First-principles data

r²SCAN+rVV10 with HSE06 band edges predicts that an interstitial lithium atom (Li_i) in α-Mg3Bi2 (P-3m1, No. 164) (in the growth limit that most favours this defect) has a midgap formation energy of 0.42 eV.